Computed values

[DD-PBE0 on HSE06 geometries] GaN, Mn–Si complex (Mn_Ga–Si_Ga), charge 0, spin 5/2, about Cs symmetry, nucleus: Ga with 4 N at 1.90 to 2.03 Å, 3.17 Å from the atom with the most spin, mean of 2 alike (remark: the isotropic part lacks core polarization): isotropic ⁶⁹Ga hyperfine coupling a = 9.80 MHz, axial ⁶⁹Ga hyperfine coupling b (A∥ = a + 2b) = 0.62 MHz